Calculated properties

r2SCAN meta-GGA predicts that Ti3Ru4Zn (space group No. 166) has a Ti 3d PDOS per atom integrated over occupied states of 2.8, an occupied Ti 3d band center relative to the Fermi level of -2.32 eV, a Ru 4d PDOS per atom integrated over occupied states of 7.5, an occupied Ru 4d band center relative to the Fermi level of -2.38 eV, a Zn 3d PDOS per atom integrated over occupied states of 9.9 and an occupied Zn 3d band center relative to the Fermi level of -6.89 eV.
r²SCAN+rVV10 gives AgSbP2S6 (space group No. 2) a S 3p PDOS per atom integrated over occupied states of 4.5 and a normalized first moment of the occupied S 3p projected density of states about the VBM of -2.99 eV.
r2SCAN meta-GGA gives Ag4B9Se9 (space group No. 2) an Ag 4d PDOS per atom integrated over occupied states of 9.9, a normalized first moment of the occupied Ag 4d projected density of states about the VBM of -3.62 eV, a B 2p PDOS per atom integrated over occupied states of 2.4, a Se 4p PDOS per atom integrated over occupied states of 4.3 and a normalized first moment of the occupied Se 4p projected density of states about the VBM of -3.19 eV.
r2SCAN meta-GGA predicts that NaLi2PdCl6 (space group P1) has a Pd 4d PDOS per atom integrated over occupied states of 8.4, a normalized first moment of the occupied Pd 4d projected density of states about the VBM of -3.23 eV, a Cl 3p PDOS per atom integrated over occupied states of 5.5 and a normalized first moment of the occupied Cl 3p projected density of states about the VBM of -2.43 eV.
r2SCAN meta-GGA predicts that CaNi2Ir3 (space group No. 191) has a Ni 3d PDOS per atom integrated over occupied states of 8.8, an occupied Ni 3d band center relative to the Fermi level of -1.84 eV, an Ir 5d PDOS per atom integrated over occupied states of 8.0 and an occupied Ir 5d band center relative to the Fermi level of -3.09 eV.
r²SCAN+rVV10 predicts that RbNaCa2I6 (space group No. 146) has a Rb 4p PDOS per atom integrated over occupied states of 6.0, a normalized first moment of the occupied Rb 4p projected density of states about the VBM of -9.59 eV, an I 5p PDOS per atom integrated over occupied states of 5.7 and a normalized first moment of the occupied I 5p projected density of states about the VBM of -1.03 eV.
r2SCAN meta-GGA predicts that NiRh2Ir3 (space group No. 15) has a Ni 3d PDOS per atom integrated over occupied states of 8.7, an occupied Ni 3d band center relative to the Fermi level of -2.09 eV, a Rh 4d PDOS per atom integrated over occupied states of 8.2, an occupied Rh 4d band center relative to the Fermi level of -3.24 eV, an Ir 5d PDOS per atom integrated over occupied states of 7.8 and an occupied Ir 5d band center relative to the Fermi level of -3.79 eV.
r2SCAN meta-GGA gives Y6AgZn3 (space group P21/m) an Y 4d PDOS per atom integrated over occupied states of 2.3, an occupied Y 4d band center relative to the Fermi level of -1.39 eV, an Ag 4d PDOS per atom integrated over occupied states of 9.7, an occupied Ag 4d band center relative to the Fermi level of -5.26 eV, a Zn 3d PDOS per atom integrated over occupied states of 9.9 and an occupied Zn 3d band center relative to the Fermi level of -7.16 eV.
r²SCAN+U gives TlPuSn2I8 (space group No. 10) a Sn 5s PDOS per atom integrated over occupied states of 2.0, a normalized first moment of the occupied Sn 5s projected density of states about the VBM of -5.66 eV, a Sn 5p PDOS per atom integrated over occupied states of 1.6, an I 5p PDOS per atom integrated over occupied states of 5.2 and a normalized first moment of the occupied I 5p projected density of states about the VBM of -1.92 eV.
r2SCAN meta-GGA gives Y7Fe2Se2 (space group Imm2) an Y 4d PDOS per atom integrated over occupied states of 2.1, an occupied Y 4d band center relative to the Fermi level of -1.52 eV, a Fe 3d PDOS per atom integrated over occupied states of 6.8, an occupied Fe 3d band center relative to the Fermi level of -2.12 eV, a Se 4p PDOS per atom integrated over occupied states of 4.7 and an occupied Se 4p band center relative to the Fermi level of -4.52 eV.
r2SCAN meta-GGA gives LaFe2Si2 (space group No. 139) a La 5d PDOS per atom integrated over occupied states of 2.4, an occupied La 5d band center relative to the Fermi level of -2.68 eV, a La 4f PDOS per atom integrated over occupied states of 0.2, an occupied La 4f band center relative to the Fermi level of -1.88 eV, a Fe 3d PDOS per atom integrated over occupied states of 6.8 and an occupied Fe 3d band center relative to the Fermi level of -2.42 eV.
r2SCAN meta-GGA gives Au6Zn12Ga (space group R-3) a Ga 4p PDOS per atom integrated over occupied states of 3.0 and an occupied Ga 4p band center relative to the Fermi level of -4.14 eV.
r2SCAN meta-GGA gives Na2ScInO4 (space group P2/m) an O 2p PDOS per atom integrated over occupied states of 5.1 and a normalized first moment of the occupied O 2p projected density of states about the VBM of -1.47 eV.
r²SCAN+U+rVV10 predicts that Mn2TeI8 (space group No. 12) has a Mn 3d PDOS per atom integrated over occupied states of 5.3, a normalized first moment of the occupied Mn 3d projected density of states about the VBM of -3.83 eV, a Te 5s PDOS per atom integrated over occupied states of 2.0, a normalized first moment of the occupied Te 5s projected density of states about the VBM of -11.73 eV, a Te 5p PDOS per atom integrated over occupied states of 3.3 and an I 5p PDOS per atom integrated over occupied states of 5.3.
r2SCAN meta-GGA predicts that Sc2Ti2Ge2N (space group No. 139) has a Sc 3d PDOS per atom integrated over occupied states of 1.8, an occupied Sc 3d band center relative to the Fermi level of -2.12 eV, a Ti 3d PDOS per atom integrated over occupied states of 2.8, an occupied Ti 3d band center relative to the Fermi level of -2.47 eV, a Ge 4s PDOS per atom integrated over occupied states of 1.4 and an occupied Ge 4s band center relative to the Fermi level of -9.03 eV.
r2SCAN meta-GGA predicts that CaAl2F8 (space group No. 15) has an Al 3p PDOS per atom integrated over occupied states of 0.5, a normalized first moment of the occupied Al 3p projected density of states about the VBM of -3.27 eV, a F 2p PDOS per atom integrated over occupied states of 5.7 and a normalized first moment of the occupied F 2p projected density of states about the VBM of -1.85 eV.
r2SCAN meta-GGA gives Zr2Ta3Fe (space group No. 194) a Zr 4d PDOS per atom integrated over occupied states of 3.0, an occupied Zr 4d band center relative to the Fermi level of -1.44 eV, a Ta 5d PDOS per atom integrated over occupied states of 4.1, an occupied Ta 5d band center relative to the Fermi level of -1.81 eV, a Fe 3d PDOS per atom integrated over occupied states of 6.8 and an occupied Fe 3d band center relative to the Fermi level of -2.04 eV.
r2SCAN meta-GGA predicts that CrAl2 (space group No. 63) has a Cr 3d PDOS per atom integrated over occupied states of 5.4, an occupied Cr 3d band center relative to the Fermi level of -2.05 eV, an Al 3p PDOS per atom integrated over occupied states of 2.2 and an occupied Al 3p band center relative to the Fermi level of -4.15 eV.
r2SCAN meta-GGA predicts that La3Ni2Rh7 (space group No. 166) has a La 5d PDOS per atom integrated over occupied states of 2.2, an occupied La 5d band center relative to the Fermi level of -2.54 eV, a La 4f PDOS per atom integrated over occupied states of 0.2, an occupied La 4f band center relative to the Fermi level of -1.71 eV, a Ni 3d PDOS per atom integrated over occupied states of 8.8 and an occupied Ni 3d band center relative to the Fermi level of -1.66 eV.
r²SCAN+rVV10 gives C11H13NO3S (space group No. 2) a N 2p PDOS per atom integrated over occupied states of 3.4, a normalized first moment of the occupied N 2p projected density of states about the VBM of -4.90 eV, a S 3p PDOS per atom integrated over occupied states of 1.5 and a normalized first moment of the occupied S 3p projected density of states about the VBM of -7.35 eV.
r2SCAN meta-GGA gives Mg12Zn2In5 (space group C2/m) a Zn 3d PDOS per atom integrated over occupied states of 10, an occupied Zn 3d band center relative to the Fermi level of -7.67 eV, an In 5s PDOS per atom integrated over occupied states of 1.6, an occupied In 5s band center relative to the Fermi level of -5.59 eV, an In 5p PDOS per atom integrated over occupied states of 3.3 and an occupied In 5p band center relative to the Fermi level of -2.71 eV.
r²SCAN+U predicts that Ba2LaCr2TaO8 (space group No. 123) has a Ba 5p PDOS per atom integrated over occupied states of 5.9, a normalized first moment of the occupied Ba 5p projected density of states about the VBM of -12.52 eV, a La 5d PDOS per atom integrated over occupied states of 1.3, a normalized first moment of the occupied La 5d projected density of states about the VBM of -3.64 eV, a La 4f PDOS per atom integrated over occupied states of 0.2 and a normalized first moment of the occupied La 4f projected density of states about the VBM of -2.65 eV.
r²SCAN+rVV10 gives Tl2TeO2F4 (space group No. 12) a Te 5p PDOS per atom integrated over occupied states of 1.2, a normalized first moment of the occupied Te 5p projected density of states about the VBM of -6.13 eV, an O 2p PDOS per atom integrated over occupied states of 4.9, a normalized first moment of the occupied O 2p projected density of states about the VBM of -1.82 eV, a F 2p PDOS per atom integrated over occupied states of 5.6 and a normalized first moment of the occupied F 2p projected density of states about the VBM of -4.33 eV.
r2SCAN meta-GGA predicts that ThZn4Ga3 (space group No. 123) has a Ga 4s PDOS per atom integrated over occupied states of 1.3, an occupied Ga 4s band center relative to the Fermi level of -7.12 eV, a Ga 4p PDOS per atom integrated over occupied states of 3.0 and an occupied Ga 4p band center relative to the Fermi level of -3.21 eV.
r²SCAN+rVV10 predicts that alpha-lithium amidotrihydroborate has a B 2p PDOS per atom integrated over occupied states of 2.5, a normalized first moment of the occupied B 2p projected density of states about the VBM of -2.90 eV, a N 2p PDOS per atom integrated over occupied states of 4.3, a normalized first moment of the occupied N 2p projected density of states about the VBM of -3.68 eV, a H 1s PDOS per atom integrated over occupied states of 0.8 and a normalized first moment of the occupied H 1s projected density of states about the VBM of -4.01 eV.
r2SCAN meta-GGA gives ScCo2Sn (space group P63/mmc) a Sn 5p PDOS per atom integrated over occupied states of 3.3 and an occupied Sn 5p band center relative to the Fermi level of -3.51 eV.
r²SCAN+U gives FeAlIrO6 (space group No. 163) a Fe 3d PDOS per atom integrated over occupied states of 5.6, an occupied Fe 3d band center relative to the Fermi level of -6.44 eV, an Al 3p PDOS per atom integrated over occupied states of 0.6, an occupied Al 3p band center relative to the Fermi level of -5.11 eV, an Ir 5d PDOS per atom integrated over occupied states of 6.1 and an occupied Ir 5d band center relative to the Fermi level of -5.12 eV.
r2SCAN meta-GGA gives Zr3Tc2Cu (space group P4/mmm) a Zr 4d PDOS per atom integrated over occupied states of 3.1, an occupied Zr 4d band center relative to the Fermi level of -2.16 eV, a Tc 4d PDOS per atom integrated over occupied states of 6.3, an occupied Tc 4d band center relative to the Fermi level of -1.89 eV, a Cu 3d PDOS per atom integrated over occupied states of 9.6 and an occupied Cu 3d band center relative to the Fermi level of -3.40 eV.
r²SCAN+rVV10 predicts that C2H7N7O (space group No. 14) has a N 2p PDOS per atom integrated over occupied states of 3.7 and a normalized first moment of the occupied N 2p projected density of states about the VBM of -4.94 eV.
r²SCAN+U gives CsMnP6O18 (space group No. 2) an O 2p PDOS per atom integrated over occupied states of 4.9 and a normalized first moment of the occupied O 2p projected density of states about the VBM of -3.26 eV.
r²SCAN+U+rVV10 gives Mn2BrF3 (space group No. 164) a Mn 3d PDOS per atom integrated over occupied states of 5.2, a normalized first moment of the occupied Mn 3d projected density of states about the VBM of -2.38 eV, a Br 4p PDOS per atom integrated over occupied states of 5.6, a normalized first moment of the occupied Br 4p projected density of states about the VBM of -2.10 eV, a F 2p PDOS per atom integrated over occupied states of 5.7 and a normalized first moment of the occupied F 2p projected density of states about the VBM of -4.59 eV.
r2SCAN meta-GGA predicts that Y2Mn4Co3C3 (space group C2/c) has an Y 4d PDOS per atom integrated over occupied states of 2.3, an occupied Y 4d band center relative to the Fermi level of -3.10 eV, a Mn 3d PDOS per atom integrated over occupied states of 5.7, an occupied Mn 3d band center relative to the Fermi level of -2.81 eV, a Co 3d PDOS per atom integrated over occupied states of 7.7 and an occupied Co 3d band center relative to the Fermi level of -2.60 eV.